Crystal	Space group	System	Method	Remark	Result
tetragonal Sr₂IrO₄	#139	at 4.5 GPa	DFT-r2SCAN	-	DOS within ~0.2 eV of EF 0.488 states/eV per atom
L12 LuAl₃	#221	-	PBE+D3(BJ)	doubtful	DOS within ~0.2 eV of EF 0.344 states/eV per atom
NiAs-type MoN	P63/mmc	+2.25% biaxial strain in the (11-20) plane, other dimensions held	DFT-r2SCAN	-	DOS within ~0.2 eV of EF 0.500 states/eV per atom; mean carrier speed at the Fermi energy 6.674 10⁵ m/s; energy relative to the unstrained structure 27.38 meV/atom; mean in-plane stress (negative in compression) 18.76 GPa
Ta4N5	I4/m	-2% biaxial strain in the (110) plane	DFT-PBEsol	-	DOS within ~0.2 eV of EF 0.170 states/eV per atom; energy relative to the unstrained structure 20.28 meV/atom; mean in-plane stress (negative in compression) -14.92 GPa
orthorhombic MnCoTe₂	#51	-2% biaxial strain in the (001) plane	DFT-PBEsol	-	DOS within ~0.2 eV of EF 0.819 states/eV per atom; spin polarisation of the electronic states near the Fermi level -1.87 %; largest atomic spin magnetic moment 2.372 Bohr magnetons; mean in-plane stress (negative in compression) -3.317 GPa
tetragonal Cs₂CuSbBr₆	#123	-	DFT-PBEsol	doubtful	DOS within ~0.2 eV of EF 0.182 states/eV per atom
trigonal GaInB₂N₄	#156	-	r2SCAN+rVV10	-	DOS within ~0.2 eV of EF 0.553 states/eV per atom
2H-NbS₂	-	at 2 GPa	GFN1-xTB (tight binding)	-	DOS within ~0.2 eV of EF 1.402 states/eV per atom